crystal & symmetry & method & cell volume per atom [Å3/atom] \\
\hline
Al4N4OZn & R3m, no. 160 & r2SCAN & 11 \\